Computed values

We ran GGA-PBEsol on rock-salt hafnium mononitride (Fm-3m) (-3% [001] uniaxial strain) and found that its lowest zone-centre optic mode frequency (negative when imaginary) is 494.3 cm^-1. We ran GGA-PBEsol on a nanosheet of germanium(IV) sulfide (strained -0.8% along both in-plane axes) and found that its valence band maximum below the vacuum level is 5.52 eV.